DFT results

Formula, Space group, Case, Functional, Remark, Result
(0001) face of ruthenium with 25% of its hcp hollows filled by oxygen in a 2×2 superstructure, -, "intact adsorbed RuCp2, at a coverage of 0.99/nm²", r²SCAN on r²SCAN+rVV10 geometries, -, electron work function (EWF) with adsorbate 4.10 eV
gas-phase abstraction from Al(C2H5)3 by CH3 to form Al(CH3CH)(C2H5)2 and CH4, -, -, transition-state theory with Eckart tunneling on PW6B95-D3(BJ)//ωB97X-D3(BJ), -, common logarithm of the high-pressure limiting rate coefficient in cm³ molecule⁻¹ s⁻¹ at 100 °C -15.6; common logarithm of the high-pressure limiting rate coefficient in cm³ molecule⁻¹ s⁻¹ at 200 °C -15.0; common logarithm of the high-pressure limiting rate coefficient in cm³ molecule⁻¹ s⁻¹ at 300 °C -14.6; common logarithm of the high-pressure limiting rate coefficient in cm³ molecule⁻¹ s⁻¹ at 400 °C -14.2
"SrHfO3 (perovskite, 8 f.u.) with Hf-for-Sr substitution (×1) and Sr vacancy (×1)", -, "lowest arrangement found, stress-free, space group Pmm2, pseudocubic axes a ≤ b ≤ c", PBEsol, the same calculation in PBEsol on the r2SCAN+rVV10 structure missed its lab check, electronic contribution to the permittivity along a 4.47; ion-clamped dielectric constant along b 4.38; high-frequency relative permittivity parallel to the c axis 4.41
rutile (TiO2), -, "V_Ti-V_O complex, charge -1, spin 1/2, about C1 symmetry, nucleus: O with 3 Ti at 1.93 to 2.00 Å, 2.65 Å from the atom with the most spin", HSE06, this charge is never the stable one, ¹⁷O A-tensor eigenvalue of smallest magnitude -1.18 MHz; ¹⁷O A-tensor eigenvalue of intermediate magnitude -1.52 MHz; ¹⁷O HFC principal value Aii (greatest in magnitude) -11.8 MHz; core spin-polarisation contribution to A_iso(¹⁷O) 2.72 MHz
the reaction ScI* → Sc* + I* on Al/Sc-terminated Al3Sc(111) precovered with 13.8 Al per nm², -, 1.16 nm² cell, harmonic transition-state theory on rev-vdW-DF2, this method missed its lab check on clean surfaces' barriers; the saddle has no imaginary mode on a rigid slab, "200 °C forward rate constant, log10(k/s⁻¹) 0.8; 300 °C forward rate constant, log10(k/s⁻¹) 2.9; 400 °C forward rate constant, log10(k/s⁻¹) 4.3; log₁₀(k_−1/s⁻¹), reverse step, per site with θ = 1 for each reacting adsorbate, T = 300 °C 12.1"
amorphous indium gallium zinc oxide with an atomic ratio of In:Ga:Zn = 5:1:6, -, "Zn atom (bonded to 4 O at 1.90 to 1.99 Å), defect-free quenched configuration #2", r²SCAN with semicore states, such values missed their lab check; a learned potential made the glass, ⁶⁷Zn NMR quadrupolar coupling parameter C_Q -15.5 MHz
antipolar o-ZrO2 (Pbca) with 12.5% of cation sites occupied by Lu and 12.5% by Nb, -, "stress-free, Zr24Lu4Nb4O64 SQS supercell, one configuration", r2SCAN, not checked against measurements, theoretical bandgap energy (counting any defect levels) 3.3 eV
D022-TiGa3, I4/mmm, r2SCAN-relaxed structure, LAK + Boltzmann transport with a constant mean free path, not checked against measurements, transverse orbital magnetoresistance ratio averaged over three axes for field times mean free path of 100 T nm 0.51 %; transverse orbital magnetoresistance ratio averaged over three axes for field times mean free path of 1000 T nm 22 %; orbital Δρ∥/ρ0 averaged over three axes at Bℓ = 100 T·nm 0.22 %; orbital Δρ∥/ρ0 averaged over three axes at Bℓ = 1000 T·nm 8.9 %
"loss of one H atom from adsorbed CHCH2CH2C to the Ir(111) surface, leaving CCH2CH2C* and H*", -, -, r²SCAN+rVV10//rev-vdW-DF2, the same calculation in rev-vdW-DF2 missed its lab check; the saddle has no imaginary mode on a rigid slab; the top lies below the separated reactants or products, activation barrier relative to the adsorbed reactant -0.04 eV
wurtzite GaN, P63mc, "N_i-Fe_Ga complex, charge -1, Cs symmetry, local vibrational mode: the 2nd highest of 3", r2SCAN, may lie within the host's longitudinal optical band, change in harmonic vibrational frequency on ¹⁵N labelling of the ¹⁴N atom of the defect -6.7 cm⁻¹
amorphous indium gallium zinc oxide with an atomic ratio of In:Ga:Zn = 1:1:2, -, O atom (of those within 4 Å) whose 1s level changes most at an O vacancy (charge +2), r2SCAN, such values missed their lab check; a learned potential made the glass; some sites aren't minima in HSE06; most sites include a lasting rearrangement of the glass, "¹⁷O C_Q magnitude (mean of 19 sites) 3.25 MHz; unsigned ¹⁷O QCC (C_Q), min. over 19 sites 1.57 MHz; ¹⁷O C_Q magnitude (max of 19 sites) 6.44 MHz; 1σ scatter of absolute ¹⁷O C_Q values over 19 sites 1.32 MHz; mean magnitude of the ¹⁷O quadrupolar coupling constant C_Q over the 3 sites coordinated by 1 Ga and 3 Zn 2.47 MHz; size of the quadrupole coupling C_Q of ¹⁷O (mean over the 5 sites where it's bonded to 1 In, 1 Ga and 2 Zn) 2.82 MHz"
hydroxylated α-Al2O3(0001) slab carrying 15.3 bridging OH groups per square nanometer of surface, -, "surface O atom (bonded to 2 Al, and to Ti of the adsorbate; level with the adsorbate-free surface's top heavy atom) beside the adsorbed product of the step O-H* + Ti(OiPr)4 → O-Ti(OiPr)3* + iPrOH, at a coverage of 0.73/nm²", r²SCAN on r²SCAN+rVV10 geometries, the product may have lower forms, "net Bader charge of the oxygen atom in the ground state -1.42 e; final-state partial charge on O from Bader analysis, including the charge of the core hole -0.86 e"